{"compound": "methylated a-SiO2 (SiOCH model) with 2.8 Si-CH3 and 1.4 OH per nm²", "system": "reaction O-H* + Hf(NMe2)4 → O-Hf(NMe2)3* + HNMe2 (Hf(NMe2)4 = tetrakis(dimethylamido)hafnium) at a full inhibitor layer of acetic acid (bound by AcOH + OH* → C2H3O2* + H2O; 0.7 per nm²), 1.45 nm² supercell, gas pressure 10 Pa", "method": "transition-state theory on ωB97M-V//r2SCAN+rVV10", "remark": "not checked against measurements; one patch of a glass that a learned potential made; the slab may have a lower form; with estimated vibrations", "EA (Arrhenius) for volatile product desorption at 250 °C [eV]": 0.70, "250 °C desorption rate constant of the gaseous product, as log10(k/s⁻¹)": 10.9}